{"compound": "amorphous SiO2 on amorphous InGaZnO4", "system": "In atom (bonded to 5 O at 1.97 to 2.34 Å; 3.1 Å from the defect's centre; 0.4 Å into the amorphous SiO2 from the interface) at an O vacancy with added H and F (charge +2; 0.3 Å into the amorphous InGaZnO4 from the interface) in a stack", "method": "r²SCAN ΔSCF on HSE06 geometries", "remark": "atoms' shifts narrowly missed their lab check; one small model of the interface; includes a wider rearrangement of the stack", "core-level In 3d binding-energy shift (relative to the same atom without the defect) [eV]": 0.81}
{"compound": "aminated monoclinic HfO2(001), with 3.8 bridging NH2 and 3.8 bridging OH per nm²", "system": "etch step *Hf + *OH + HF(g) + NH3(g) → *Hf-F + H2O(g) + NH3(g) (HF turning OH into H2O, with NH3 as the proton's relay), 1.06 nm² cell", "method": "rev-vdW-DF2//r²SCAN+rVV10", "remark": "not checked against measurements; a higher saddle may lie on the way; other bonds change too; the barrier may be largely the molecule's release from another site; the path doesn't form the gaseous product; the surface is metastable, as it has a lower form", "overall barrier (largest rise from any state to a later one, desorption included) [eV]": 1.33}
{"compound": "the reaction SiH3CH3* → CH3* + SiH3* on Si-terminated PtSi(011) (axes b < a < c) precovered with 5.1 F per nm²", "system": "1.58 nm² cell", "method": "rev-vdW-DF2", "remark": "this method missed its lab check on clean surfaces' barriers", "energy of the transition state relative to the gas-phase reactant [eV]": 1.70}
{"compound": "the reaction AlCpCl2* → AlCl2* + (Cp)* on Al/Cu-terminated η2-CuAl(001) (axes b < c < a)", "method": "r²SCAN+rVV10//rev-vdW-DF2", "remark": "this method puts whole depositions too far uphill", "reaction energy (each species adsorbed separately) [eV]": 0.17}
{"compound": "the gas-phase dissociative electron attachment e⁻ + TiCl3(hfac) → TiCl2(hfac)⁻ + Cl", "system": "hfac: hexafluoroacetylacetonato", "method": "ωB97M-V//ωB97X-D3(BJ)", "remark": "not checked against measurements; spin-contaminated", "thermochemical threshold energy at 0 K [eV]": -0.16}
{"compound": "protonolysis reaction ReCl5(g) + N2H4(g) → Re(NH2NH)Cl4(g) + HCl(g)", "method": "ωB97X-D3(BJ)", "Re-N distance (new bond in the first product) [Å]": 1.85, "Re-N Mayer bond order (new bond in the first product)": 1.52, "Hirshfeld charge on the Re in the first product [e]": 0.47, "H-Cl distance (new bond in the second product) [Å]": 1.28, "H-Cl Mayer bond order (new bond in the second product)": 0.99}
{"compound": "amorphous InGaZnO4 (bare surface)", "system": "recoil ejection of Ga from the surface, kick along the outward normal to the Ga atom, which has 4 Ga-O bonds to the surface and lies 1.28 Å below the highest atom, 1.16 nm² cell at 0 K", "method": "r²SCAN molecular dynamics", "remark": "not checked against measurements; it probably has to squeeze past another atom; a learned potential made the glass; from the kinematics of one elastic head-on hit from behind, so not a sputtering threshold", "minimum He ion energy to give the threshold recoil [eV]": 71.5, "minimum Ne ion energy to give the threshold recoil [eV]": 21.1, "minimum Ar ion energy to give the threshold recoil [eV]": 15.9, "minimum Kr ion energy to give the threshold recoil [eV]": 14.8, "minimum Xe ion energy to give the threshold recoil [eV]": 16.2, "minimum electron energy to give the threshold recoil [keV]": 348}
{"compound": "GeO2-on-germanium system with (001) substrate orientation", "system": "Ge atom (bonded to 1 O at 1.82 Å and 2 Ge at 2.44 to 2.47 Å; 2.0 Å from the defect's centre; 0.8 Å into the Ge from the interface) at interstitial H (charge -1; 1.0 Å into the amorphous GeO2 from the interface) in a stack", "method": "HSE06 ΔSCF", "remark": "atoms' shifts narrowly missed their lab check; one small model of the interface; includes a wider rearrangement of the stack; atoms move off their sites; the H stays a proton, with its electrons on the stack's own atoms", "core-level Ge 2p binding-energy shift (relative to the same atom without the defect) [eV]": -1.77}
{"compound": "gas-phase protolysis Pt(CH3)2CpI + HI → Pt(CH3)CpI2 + CH4", "method": "transition-state theory with Eckart tunneling on PBE0-D3(BJ)//ωB97X-D3(BJ)", "remark": "the same calculation in ωB97M-V missed its lab check on rates", "log10 of the rate constant in cm³ molecule⁻¹ s⁻¹ (100 °C, high-pressure limit)": -26.8, "log10 of the rate constant in cm³ molecule⁻¹ s⁻¹ (200 °C, high-pressure limit)": -24.1, "log10 of the rate constant in cm³ molecule⁻¹ s⁻¹ (300 °C, high-pressure limit)": -22.3, "log10 of the rate constant in cm³ molecule⁻¹ s⁻¹ (400 °C, high-pressure limit)": -21.0}
{"compound": "diamond-cubic germanium", "space_group": "Fd-3m", "system": "cadmium at a substitutional site (CdGe), at the measured lattice, charge -1, spin 1/2, about Cs symmetry, nucleus: Cd with 4 Ge at 2.51 to 2.58 Å, part of the defect, 2.58 Å from the atom with the most spin", "method": "HSE06", "remark": "probably depends on the cell's size; sensitive to the k-mesh; rough, as it's sensitive to the k-mesh; the isotropic part lacks core polarization", "isotropic ¹¹¹Cd hyperfine coupling a [MHz]": 96.3, "axial ¹¹¹Cd hyperfine coupling b (A∥ = a + 2b) [MHz]": -50.1}
{"compound": "Pt substituting for W in amorphous W39Si23N38", "system": "mean over sites", "method": "PBEsol on r²SCAN geometries", "remark": "not checked against measurements; a learned potential made the glass; only 2 sites gave a value; sites were chosen for an easy hop of the host's atom", "binding energy to a neighbouring W vacancy (positive if they attract) [eV]": 0.05, "activation energy of the vacancy hop relative to W's own (barrier difference less binding) [eV]": -0.26}
{"compound": "cleavage of the Si–Ge bond by aqueous OH⁻ in the Si(OH)3-Ge(GeH3)3 cluster model of SiGe", "system": "3 further explicit waters, etchant at 1 mol/L, associative path", "method": "ωB97M-V/SMD//B3LYP-D4", "remark": "this method missed its lab check; the change with temperature is unreliable; ωB97M-V's barriers for Ge and SiGe are far above those from measured etch rates", "Gibbs energy barrier at 80 °C (largest rise from the reactants or any minimum reached first) [kJ/mol]": 52.7, "log10 of the Eyring rate per bond in s⁻¹ (80 °C, 1 mol/L of etchant)": 5.1}
{"compound": "bare Ru(0001) substrate", "system": "ordered monolayer of the carboxylic acid C19H38O2 (R-COOH → RCOO* + ½ H2, R = octadecyl), 5.29 molecules per nm², 1 per cell", "method": "optB88-vdW on rev-vdW-DF2 geometries", "remark": "not checked against measurements; noisy by about 0.05 eV", "work function of the uncoated surface [eV]": 5.32}
{"compound": "trigonal SiO2 (silica)", "space_group": "P3121", "system": "(10-10)-oriented surface, α-quartz structure, 17.0 Å slab, a corrugated cut whose sides interlock by 1.15 Å, with O outermost on both sides, reconstructed in a cell of 7.31 × 7.31 Å at 96°, on one of the slab's two faces, for the Si atom 0.83 Å below the outermost atom", "method": "r2SCAN", "remark": "the slab may have begun to change phase, so it may depend on the thickness; may depend on the slab's thickness", "Bader charge [e]": 3.24, "shortest Si-O distance [Å]": 1.605}
{"compound": "H3PO4 attack on a Si(OH)F2-OSiH3 cluster representing SiO2 with Si–O bond rupture in aqueous medium", "system": "no further explicit waters, etchant at 1 mol/L, associative path", "method": "ωB97M-V/SMD//B3LYP-D4", "remark": "this method missed its lab check", "gas-phase electronic part of the Gibbs energy barrier at 25 °C [kJ/mol]": -14.4, "continuum solvation part of the Gibbs energy barrier at 25 °C [kJ/mol]": 16.8, "zero-point part of the Gibbs energy barrier at 25 °C [kJ/mol]": -0.9, "thermal enthalpy part of the Gibbs energy barrier at 25 °C [kJ/mol]": -2.2, "entropic (-TΔS) part of the Gibbs energy barrier at 25 °C [kJ/mol]": 55.0}
{"compound": "a single Rh adatom on Pt(100)", "method": "r²SCAN+rVV10", "remark": "functionals disagree on its spin", "distance to the nearest Pt atom (at its lowest site) [Å]": 2.56, "height above the clean surface's outermost atom (at its lowest site) [Å]": 1.61, "Bader charge (at its lowest site) [e]": 0.26, "magnitude of its Hirshfeld spin moment (at its lowest site) [μB]": 1.23}
{"compound": "(V_O + 2F) defect near the interface of SiO2 with the GaN(1-100) substrate", "system": "0.7 Å into the amorphous SiO2 from interface 1", "method": "HSE06", "remark": "one site in one model; this method missed its lab check", "transition level above valence band of GaN (+1/0) [eV]": 1.02}
{"compound": "polar Pca2₁ HfO2 containing Gd on 6.25% of cation sites together with compensating O-site vacancies on 1.56% of O sites", "system": "(001) film at -3% biaxial strain, one quasi-random Hf30Gd2O63 cell, uniform polarization reversal with the polar and spacer layers swapping roles", "method": "HSE06 on r²SCAN+rVV10 geometries", "remark": "4f levels left out", "computed band gap (at the transition state) [eV]": 5.2}
{"compound": "4H-SiC", "space_group": "P63mc", "system": "B on Si's site next to Mg on Si's site, on the quasi-cubic site of Si and the quasi-cubic site of Si, net spin 1 μB at charge -2 and 0 μB at charge -3, in a metastable form at charge -3", "method": "r2SCAN", "remark": "the pair isn't bound at some charges; such values missed their lab check", "emission width at 0 K (hole capture at charge -3) [eV]": 0.38}
{"compound": "interstitial O near the SiO2/Si0.5Ge0.5(001) interface, with the Si0.5Ge0.5 strained to Si", "system": "1.9 Å into the amorphous SiO2 from interface 1, bonded to 2 Si at charge 0", "method": "HSE06", "remark": "one site in one model; shallow levels aren't counted", "stable charge across the gap of Si0.5Ge0.5 [e]": 0.00}
{"compound": "the aqueous cleavage of the Si-H bond of Si(SiH3)2(OH)-H (a cluster model of silicon) by HF with H3O⁺", "system": "3 further explicit waters, etchant at 1 mol/L, its parts already together, associative path", "method": "ωB97M-V/C-PCM//B3LYP-D4", "remark": "this method missed its lab check", "Gibbs energy barrier at 25 °C (largest rise from the reactants or any minimum reached first) [kJ/mol]": 70.2, "log10 of the Eyring rate per bond in s⁻¹ (25 °C, 1 mol/L of preassociated etchant)": 0.5}
{"compound": "fivefold site of GaF3(01-12)", "system": "ligand transfer F* + GeCl4 → Cl* + GeFCl3, which hands Cl to a top Ga atom (originally bonded to 5 F), 2.01 nm² cell", "method": "ωB97M-V//r²SCAN+rVV10", "remark": "not checked against measurements", "adsorption energy before reaction (negative if bound) [eV]": -0.75, "reaction energy (from the separated reactants to the adsorbed products, before desorption) [eV]": -0.81}
{"compound": "a free-standing (001) film of 3 cation layers cut from α-PbO2-type (Pbcn) SnO2", "system": "indexed on a 4.7 × 5.7 × 5.2 Å cell, bare", "method": "r²SCAN+rVV10", "remark": "not checked against measurements", "mean cation Bader charge in cation layer 1 (counted from the surface, mean of both faces) [e]": 2.47, "mean cation Bader charge in cation layer 2 (counted from the surface, mean of both faces) [e]": 2.59}
{"compound": "S-doped InSb (F-43m, 2.3×10²⁰ cm⁻³, 1.56% of Sb sites substituted)", "system": "periodic array of neutral dopants, at the undoped r2SCAN+rVV10 lattice, no spin-orbit coupling", "method": "TASK on r²SCAN geometries", "remark": "the same calculation in HSE06 missed its lab check; the Fermi level is uncertain; the sampled k-points may miss some valleys", "Fermi level above the valence band edge [eV]": 1.280, "rise of the absorption edge [eV]": 0.941}